| crystal | symmetry | functional | calculated onset above band gap [eV] | onset of direct absorption at 10 per μm [eV] | direct absorption at 589 nm [per μm] | efficiency of an ideal solar cell 0.5 μm thick by direct absorption [%] |
|---|---|---|---|---|---|---|
| Cs3NO3 | I4cm, tetragonal | r2SCAN shifted to the HSE06 gap | 0.03 | 1.41 | 3.2 | 24.6 |